HSEsol+SOC gives the (010) surface of VNiGe (P21/m) (6.1 Å film) a work function Φ of 4.8 eV.
r2SCAN gives Pt substituting for Ti in L12 TiPd3 (Pm-3m) (1 in 8) (remark: doubtful: the average over energy may be far from the value at the Fermi level itself, and can even change the other way) a N(E) within ~0.4 eV of E$_{F}$ of 0.479 states/eV per atom.
MACE-MPA-0 (machine-learned potential) predicts that CaCu4Al8 (I4/mmm) has a formation enthalpy of -0.3 eV per atom.
HSE12s+SOC gives the Ca$_{3}$PdCu (010) surface (P2$_{1}$/m, no. 11) (8.3 Å film) a calculated band gap of 0.0 eV.
LDA gives a neutral vacancy on the As sublattice (next to 3 Al and 3 In) in In$_{3}$AlAs$_{4}$ (R$\bar{3}$m, no. 166) (32-atom cell) (remark: doubtful) a N(E) within ~0.4 eV of E$_{F}$ of 0.414 states/eV per atom.
r2SCAN predicts that BaAgAl$_{2}$ (C2/m, no. 12) has a volume per atom of 27 Å^3/atom.
LDA predicts that the CaYCu$_{2}$Ga$_{4}$ (110) surface (Amm2, no. 38) (7.1 Å film) (remark: doubtful: it includes the strain energy of another functional's geometry) has an E$_{surf}$ of 1.5 J/m^2.
LDA predicts that the AuBi$_{2}$Sb (10$\bar{1}$0) surface (R$\bar{3}$m, no. 166) (11.2 Å film) (remark: doubtful: it includes the strain energy of another functional's geometry) has an E$_{surf}$ of 0.7 J/m^2.
r2SCAN gives the Fr$_{2}$Se$_{3}$ (110) surface (Cmc2$_{1}$, no. 36) (19.5 Å film) an E$_{surf}$ of 0.1 J/m^2.
vdW-DF3-opt1 predicts that Sc$_{2}$Pd$_{2}$Ge (C2/c, no. 15) has a N(E) within ~0.4 eV of E$_{F}$ of 0.574 states/eV per atom.
PBEsol predicts that a neutral vacancy on the Ni sublattice (site 2 of 3) in Y$_{2}$Ni$_{4}$AuAs$_{3}$ (P$\bar{4}$m2, no. 115) (30-atom cell, from the pure elements) has a formation energy E$_{f}$ of 0.8 eV.
optB88-vdW+U predicts that Sc substituting for La in LiLa2FeO6 (R-3) (1 in 8) (remark: not the ground state) has a total magnetic moment per cell of 12 Bohr magnetons and a maximum site-projected spin moment of 2.822 Bohr magnetons.
r²SCAN+rVV10 predicts that a neutral H interstitial in Cs3MnH5 (I4/mcm) (36-atom cell, from the pure elements) has a formation energy E$_{f}$ of 0.2 eV.
r2SCAN predicts that Zr$_{2}$Pt$_{2}$GaBi (I$\bar{4}$2d, no. 122) has a hole effective mass (harmonic mean over directions) of 0.452 m_e.
HSE06 predicts that a Zr dopant on a vanadium site in B2 VRu (1 in 16) has a substitutional energy of -0.4 eV.
rev-vdW-DF2 gives a (110) film of Hf$_{4}$C$_{3}$N (about 11 Å thick ({100} on the underlying cubic axes)) a work function Φ of 3.8 eV.